[r2SCAN+rVV10] C7H6OS (space group P-1): electrons per atom (filled shells, S 3p) = 3.7, band centre from the valence band top (filled shells, S 3p) = -3.14 eV